Computed values

compound  space group  case  method  result
KTiIO6  P312  -  HSE06  calculated min. direct gap 4.08 eV; ρ 3.73 g cm⁻³; energy relative to the most stable decomposition products 18 meV per atom
C54 TiGe2  Fddd  -  r2SCAN  line resistivity at 8 nm linewidth and 300 K (square cross-section, r2SCAN with any spin-orbit coupling correction) 28.2 micro-ohm cm; r2SCAN Drude scattering time τ of electrons at 300 K, including any SOC correction 14.0 fs; phonon-limited resistivity at 77 K from the Ziman formula (r2SCAN, including any spin-orbit correction) 1.73 micro-ohm cm; ħω_p (r2SCAN, incl. any SOC correction) 5.02 eV; temperature coefficient of the phonon-limited resistivity at 300 K (r2SCAN, with any spin-orbit correction) 0.378 % per K; resistivity anisotropy ρ_max/ρ_min (r2SCAN, with any spin-orbit correction) 1.19
Ni4AlSi3  R3  -  r2SCAN  net magnetization 0.00 μB per atom
CaNiGa2  Cmcm  -  phonons alone in r²SCAN, at 300 K  r2SCAN electron mean free path at 300 K, including any spin-orbit correction 7.6 nm; phonon-limited electrical resistivity at 300 K (r2SCAN, including any spin-orbit correction) 17.67 micro-ohm cm
C-type Lu2Si2O7  -  -  r2SCAN  highest principal lattice thermal conductivity (LTC) at 300 K from an r2SCAN phonon BTE calculation 11.28 W/(m K)
SrSc2S4  Pnma  -  r2SCAN  ρ 3.34 g cm⁻³; energy relative to the most stable decomposition products -39 meV per atom; cohesive energy 5.41 eV per atom
BaBi2O6  P-31m  temperature: 300  HSE06  c-axis κl at T = 300 K obtained by solving the BTE at the HSE06 level 2.61 W/(m K)
ScZr2N3  Immm  -  anisotropic Eliashberg theory in r²SCAN  Tc (anisotropic Eliashberg, r2SCAN) 3.9 K
Fe5O(PO4)3  P21/m  -  r²SCAN+U  maximum atomic magnetic moment μ_max 3.90 μ_B; μ_0M_s 0.00 T; magnetic energy difference ΔE = E_other − EFM (lowest-energy other order) -18 meV per magnetic atom
Pb2Sb2Te5  P-3m1  start: HSE06  GW (G0W0 from HSE06)  calculated bandgap 0.56 eV
CaAl2As2O7  R32  -  HSE06  formation energy -2.38 eV per atom
Cu2CdSiTe2S2  C2  -  an optimally tuned hybrid with spin-orbit coupling  calculated bandgap 1.76 eV
Mg7Au2In  I4/mmm  (001) surface  r²SCAN+rVV10  surface energy 0.95 J m⁻²
BaYAgTe3  Cmcm  -  HSE06 with spin-orbit coupling where it matters, at 300 K  HSE06 hole DOS mass 0.36 mₑ; density of states effective mass for electrons mde with the HSE06 hybrid functional 0.62 mₑ
InSn2Sb  I-42d  -  Boltzmann equation in r²SCAN+rVV10  r2SCAN+vdW average phonon linewidth-to-frequency ratio at 300 K 1.2 %
alpha-MnMoO4  C2/m  temperature: 300  Boltzmann equation in PET-OMat, on a structure that the potential relaxed and DFT didn't  average fractional linewidth Γ/ω at T = 300 K from the phonon BTE with an ML potential 8.23 %
Sr7HfN6  Pbcn  -  an optimally tuned hybrid with spin-orbit coupling  calculated bandgap 2.16 eV
Al2Si2O7  C2/c  gap: G0W0, wavelength: 308, thickness: 500  r²SCAN with independent particles and G0W0's gap, at 308 nm  refractive index at 308 nm (for photon energies below the direct gap) 1.59; double refraction at 308 nm (if that is longer than the direct-gap wavelength) 0.013
Pd6BeSb2  P-62m  -  r2SCAN  shear modulus of elasticity 48 GPa; Young's modulus E 129 GPa
Ti4MoTe4  I4/m  -  r²SCAN+rVV10  maximum atomic magnetic moment μ_max 0.77 μ_B; μ_0M_s 0.00 T; unsigned degree of spin polarisation at EF 0.00 %; magnetic energy difference ΔE = E_other − EFM (lowest-energy other order) -31 meV per magnetic atom
Sb2Te3 (101) surface  Pnma  -  r²SCAN+rVV10  surface energy 0.24 J m⁻²
Li3Cu2Zn4  P-3m1  -  r2SCAN  bulk modulus 73 GPa
Mg4Al6O13  I-43m  -  r²SCAN+rVV10  shear modulus of elasticity 50 GPa; Young's modulus E 131 GPa
SrBi2O6 (2-1-12) surface  P-31m  -  r2SCAN  surface energy 0.83 J m⁻²